First-principles data

* the reaction Al(CH3CH(CH2)CH3)(CH3)* → Al(CH3)* + CH3CH(CH2)CH3* on Al-terminated Al3Ti(110): harmonic transition-state theory on r2SCAN+rVV10//rev-vdW-DF2 (remark: the same calculation in rev-vdW-DF2 missed its lab check on barriers; no saddle, as the path falls straight to the products) 200 °C forward rate constant, log10(k/s⁻¹) 12.9, 300 °C forward rate constant, log10(k/s⁻¹) 12.8, 400 °C forward rate constant, log10(k/s⁻¹) 12.8, log10(k_rev/s⁻¹) at 300 °C, per site at unit coverages 12.2
* monoclinic (P21/c) HfO2 with Ce on 6.25% of the cation sites, clamped to the polar phase's (001) plane at -3% biaxial strain, in its own lowest orientation, one quasi-random Hf30Ce2O64 cell: DFT-r2SCAN (remark: not checked against measurements) mean static dielectric constant at fixed strain 17.7, zero-frequency out-of-plane permittivity, strain-clamped, with the long axis along the film normal and an in-plane twofold axis 15.4, tr(ε∞)/3 4.71, smallest principal component of the clamped static dielectric tensor 15.0, median principal value of the static relative permittivity tensor, constant strain 18.4, largest eigenvalue of the static dielectric tensor at fixed strain 19.7